Simulation summary

Task: estimate the HSE06 hybrid DFT result for Cu2HgSiSTe2Se in Cm.
Answer: mean electron mass 0.21 electron masses

Task: estimate the r2SCAN meta-GGA result for Li2Ba2PAs in P-6m2 (remark: doubtful).
Answer: mean electron mass 0.30 electron masses

Q: What does N12 give for MgZn5Se6 in Pmm2?
A: The mean electron mass is 0.12 electron masses.

Q: What does BLYP give for CaPbHf2O6 in Imm2?
A: The mean electron mass is 0.54 electron masses.

Q: What does r2SCAN meta-GGA give for Au2MnGeS4 in I-4?
A: The mean electron mass is 0.16 electron masses.

Task: estimate the vdW-DF result for Cs2Ag2SeTe in P4mm.
Answer: mean electron mass 0.18 electron masses

Q: What does LAK give for Sr2Ca2Cd2As2SbP in Cm (remark: doubtful)?
A: The mean electron mass is 0.35 electron masses.

Q: What does SOGGA11 give for SrBeSbH in P3m1?
A: The mean electron mass is 0.46 electron masses.

Task: estimate the AM05 result for CdBe4S2Se3 in Imm2.
Answer: mean electron mass 0.43 electron masses

Task: estimate the DFT-LDA result for AuRhO2 in R-3m.
Answer: mean electron mass 0.52 electron masses

Task: estimate the HSE06 hybrid DFT result for TlSnGaF6 in P3.
Answer: mean electron mass 0.68 electron masses

Task: estimate the HSE06+D3(BJ) result for As4O2Se3S in P1.
Answer: mean electron mass 0.19 electron masses

Task: estimate the TASK result for Mg3HgO4 in Pmmm.
Answer: mean electron mass 0.32 electron masses

Task: estimate the r2SCAN+SOC result for Al5P2AsBi2 in C2 (remark: doubtful).
Answer: mean electron mass 0.34 electron masses

Q: What does r2SCAN+rVV10 give for Al4C2SSe in I-4?
A: The mean electron mass is 0.31 electron masses.

Q: What does r2SCAN+rVV10 give for Mg4STe2Se in Pm?
A: The mean electron mass is 0.24 electron masses.

Q: What does LAK give for AcLaTl2Se2S2 in P2/m (remark: doubtful)?
A: The mean electron mass is 1.22 electron masses.

Q: What does DFT (PBEsol) give for MgHfSiO5 in Cc?
A: The mean electron mass is 0.52 electron masses.

Task: estimate the HSE06 hybrid DFT result for Ag2HgSiS4 in I-42m.
Answer: mean electron mass 0.21 electron masses

Q: What does r2SCAN+rVV10 give for Au2Tl2I3Br5 in P1?
A: The mean electron mass is 0.48 electron masses.

Q: What does rVV10 give for AlSiSe in R-3m?
A: The mean electron mass is 0.57 electron masses.

Task: estimate the optPBE-vdW result for PSF3 (thiophosphoryl trifluoride) in Pmn2_1.
Answer: mean electron mass 0.65 electron masses

Task: estimate the DFT-LDA result for BaAgBiS3 in P2_1/m.
Answer: mean electron mass 0.36 electron masses

Task: estimate the r2SCAN meta-GGA result for RbIn2ClBr2 in I4/mmm.
Answer: mean electron mass 0.42 electron masses